First-principles data

| compound | space group | case | functional | remark | result | lab value |
|---|---|---|---|---|---|---|
| monoclinic Co2NiSe4 | C2/m | (010)-oriented surface, 7.1 Å thick layer | optPBE-vdW | doubtful: it includes the strain energy of another functional's geometry | surface energy 0.79 J/m2 | - |
| tetragonal Ti4HfN4 | I4/m | neutral Ti self-interstitial (Ti_i), 36-atom cell, chemical potentials of the pure elements | r2SCAN+SOC | doubtful: it includes the strain energy of another functional's geometry | formation energy 6.92 eV | - |
| cubic AgPt7 | Fm-3m | neutral H interstitial (H_i), 32-atom simulation cell | HSE06 hybrid DFT | - | density of states within about 0.4 eV of the Fermi level 0.869 states/eV per atom | - |
| Zr8Sc | - | (10-10) film, ~7 Å slab cut parallel to the {11-20} planes of the hexagonal parent structure | HSE06 hybrid DFT | - | density of states within about 0.2 eV of the Fermi level 1.123 states/eV per atom | - |
| orthorhombic ordered Sn0.25Si0.75 | Pmmn | (100)-oriented surface, 12.1 Å layer with hydrogen surface passivation | HISS+SOC | - | calculated smallest direct gap 1.892 eV | - |
| NbRh2Pt | P4/mmm | neutral Pt vacancy, 32-atom cell, from the pure elements | GGA-PBEsol | - | formation energy 3.10 eV | - |
| TaSn3S6Se2 | - | neutral S vacancy (site 6 of 6) in a sheet, 36-atom cell | HSEsol | doubtful | work function 5.28 eV | - |
| Mg4NiO5 | C2/m | Fe substituting for Ni, 1 in 5 | r2SCAN meta-GGA | - | net spin moment of the cell 12 μB; largest spin moment on one atom 3.518 μB | - |
| tetragonal AuNb8 | I4/mmm | (100)-oriented surface, 19.3 Å thick layer | HSE06 hybrid DFT | doubtful: it includes the strain energy of another functional's geometry | surface energy 2.97 J/m2 | - |
| trigonal AlYSi | P31m | - | r2SCAN meta-GGA | - | lattice constant a 7.006 Å; lattice constant c 4.126 Å | - |
| Co3PtAl4 | R3 | - | HSE06 hybrid DFT | doubtful | formation energy -0.65 eV/atom | - |
| tetragonal AgPd3La2Ge4 | P-4m2 | neutral antisite Ge on the Pd sublattice (Ge_Pd) (5-fold site), 30-atom cell, chemical potentials of the pure elements | GGA-PBEsol | - | formation energy 0.92 eV | - |
| tetragonal MgGeP2 | I-42d | Se replacing Mg (Se_Mg), substituted fraction x = 1/8 | r2SCAN meta-GGA | - | substitution energy 3.00 eV | - |
| monoclinic ScSbS3 | C2/m | - | HSE06+D3(BJ) | - | calculated band gap 1.04 eV | - |
| A15 V3Ge | - | Re replacing vanadium (Re_V), substituted fraction x = 1/24 | r2SCAN meta-GGA | - | lattice constant a 4.738 Å; mean distance from the doped site to its 14 nearest neighbours 2.757 Å; change in volume per atom 0.150 % | - |
| orthorhombic TiB | Cmcm | - | r2SCAN meta-GGA | - | density 4.590 g/cm³; mean distance to the nearest neighbour 2.087 Å; mean distance from Ti to its 7 nearest neighbours 2.385 Å | TiB (Pnma): density 4.57 g/cm³ |